| Formula | System | Theory | Remark | Core-level C 1s binding-energy shift (relative to C bonded to H, N and C in gaseous pyridine) [eV] |
|---|---|---|---|---|
| α-cristobalite SiO2(101) with 4.9 single silanols per nm² | C atom (in a molecule with no bond to the surface; bonded to H, N and C; one of 2 alike) of intact adsorbed pyridine, coverage 0.61 per nm² | PBEsol ΔSCF on r2SCAN+rVV10 geometries | not checked against measurements | 0.06 |